According to r2SCAN, the (201) surface plane of Sr-hardystonite (Sr$_2$ZnSi$_2$O$_7$) has a specific surface energy of 1.12 J/m2.
According to r2SCAN, Ga2SiSe (Pna21) has a rigidity modulus of 38 GPa and an elastic modulus of 94 GPa.
According to r²SCAN+U+rVV10, CuMg$_5$O$_6$ (C2/m) has a rigidity modulus of 103 GPa and an elastic modulus of 258 GPa.
At the r2SCAN level, AgAl$_3$Sb$_2$Te$_2$ (P-4m2) shows a mass per unit volume of 4.74 g/cm^3, an E$_{hull}$ (compound itself excluded from the hull) of 15 meV atom⁻¹ and a cohesive energy of 3.24 eV/atom.
According to r2SCAN, ErSiO (R-3m) (remark: 4f moments left out) has a net magnetization of 0.00 μB/atom.
According to r²SCAN+rVV10, Y4BiS2 (Cmcm) has an E$_f$ of -1.66 eV/atom.
According to r²SCAN+rVV10, Ca$_{16}$Mg$_7$MnBi$_{16}$ (P1) (remark: the magnetic order is undecided) has a net magnetization of 0.00 μB/atom.
According to r2SCAN, Zr4MnCu (I422) has a mass per unit volume of 6.81 g/cm^3, an E$_{hull}$ (compound itself excluded from the hull) of 55 meV atom⁻¹, a cohesive energy of 5.03 eV/atom and an electronic density of states at the Fermi level N(E$_F$) of 1.13 per eV per atom.